formula	space group	functional	result
SiNF	R3m, #160	r2SCAN+rVV10	energy barrier for interlayer sliding 1.67 meV/Å^2
Cu10Li12Te11	C2, #5	r2SCAN+rVV10	V/N 18.8 Å^3/atom